## slab model of the tetragonal HfO2 (100) surface (P42/nmc, free-standing, 8 cation layers), indexed on a 3.6 × 3.6 × 5.2 Å cell, with 1 × (3 O replaced by 2 N) on each face per 37 Å² cell
one-shot HSE06 on r2SCAN+rVV10 orbitals and geometries results
remark: not checked against measurements; it may have no barrier to the lower form; rough, as the bare film leaves this phase; only metastable
energy change from the bare film (per 3 O replaced by 2 N, taking up NH3 and giving off H2O, negative if favorable): 4.682 eV

## unsupported (001) nanosheet comprising 6 cationic layers of orthorhombic Pca21-ZrO2, polar axis c, with 2 NH3 taken up on each face per 27 Å² cell, faces named by its polarization as cut
one-shot HSE06 on r2SCAN+rVV10 orbitals and geometries results
remark: not checked against measurements; the film left that phase as it relaxed, and what it became depends on the search; rough, as the bare film leaves this phase
energy change from the bare film (per NH3 taken up, negative if favorable): -0.694 eV